Calculated properties

[r²SCAN] tetragonal V-Ni-Ir compound VNiIr2 (P4/mmm): DOS(E_F) (with SOC) = 0.92 per eV per atom, atomization energy per atom with SOC = 5.90 eV/atom